r2SCAN+U+rVV10 predicts that NiPd<sub>2</sub>I<sub>6</sub> (C2/m) has a states at the Fermi level per eV per atom of its element (Ni 3d) of 0.029, a states at the Fermi level per eV per atom of its element (Pd 4d) of 0.080 and a states at the Fermi level per eV per atom of its element (I 5p) of 0.088.